| Formula | Case | Method | Remark | Shortest N–H bond length [Å] | Largest bond length d(N–H) [Å] | Nitrogen–silicon bond length [Å] | Bond length between surface N and adsorbate Hf [Å] |
|---|---|---|---|---|---|---|---|
| Si3N4(0001) (β phase, NH2: 6.0 nm⁻², NH: 6.0 nm⁻²) | surface N atom (bonded to 2 H and Si, and to Hf of the adsorbate; 0.2 Å above the adsorbate-free surface's top heavy atom) beside the adsorbed product of the step N-H* + Hf(NEt2)4 → N-Hf(NEt2)3* + HNEt2, surface coverage 0.67 nm⁻² | r²SCAN+rVV10 | the product may have lower forms | 1.01 | 1.02 | 1.76 | 2.73 |